Simulation summary

We ran r²SCANh on cubic calcium tin oxide Ca₆SnO₈ [Fm-3m, #225] and found that its calculated energy gap is 4.76 eV.
We ran r2SCAN on orthorhombic ordered Mg₀.₅Zn₀.₅Ga [Pnma, #62] and found that its ξ_0 (clean limit, r2SCAN) is 1182 nm, its London magnetic penetration depth of the defect-free crystal from r2SCAN is 42 nm, its λ × mean-squared phonon energy is 116.8 meV² and its Allen-Dynes logarithmic average frequency ω_ln calculated with the r2SCAN functional is 11.8 meV.